Computed values

| Crystal | Symmetry | Functional | Bulk modulus [GPa] |
|---|---|---|---|
| tetragonal PaPtSi | #109 | r²SCAN | 165 |